Simulation summary

According to r2SCAN meta-GGA, VRh2Zn (space group Pmmm, #47) has an elastic constant (C11) of 264 GPa, an elastic constant (C12) of 174 GPa, an elastic constant (C13) of 203 GPa, an elastic constant (C22) of 302 GPa, an elastic constant (C23) of 178 GPa and an elastic constant (C33) of 266 GPa.
At the r2SCAN shifted to the HSE06 gap level, Cs3HgF6 (space group P21/c) shows a refractive index at long wavelengths of 1.64, an electronic permittivity of 2.69, a refractive index at 589 nm of 1.84, a birefringence at long wavelengths of 0.064, a birefringence at 589 nm of 0.079 and an onset of direct absorption at 1 per μm of 1.53 eV.
According to r2SCAN+rVV10, LaFeC (space group Fmmm) has an elastic constant (C44) of 4.4 GPa, an elastic constant (C55) of 3.7 GPa and an elastic constant (C66) of 59.8 GPa.
According to r2SCAN meta-GGA, VNiZn (space group Pmmn) has a mean Bader charge (V) of 0.62 e, a mean Bader charge (Ni) of -0.69 e and a mean Bader charge (Zn) of 0.07 e.
At the r2SCAN+rVV10 level, La2C (space group R-3m) shows a plasma frequency of 3.55 eV, a rms Fermi velocity of 4.80 ×10⁵ m/s, a resistivity times mean free path of 19.3 ×10⁻¹⁶ Ω m², a lowest plasma frequency of 2.58 eV, a highest plasma frequency of 3.95 eV and a resistivity times mean free path along best axis of 15.9 ×10⁻¹⁶ Ω m².
According to r2SCAN+U, Li4CoTiO6 (space group C2) has a theoretical band gap of 1.8 eV.
At the r2SCAN+rVV10 level, TaWSe4 (space group Pm) shows a largest spin moment within a sphere of 0.19 μB.
At the r2SCAN meta-GGA level, Ni4Pt2Ga (space group P1, #1) shows a states at the Fermi level of 0.74 per eV per atom.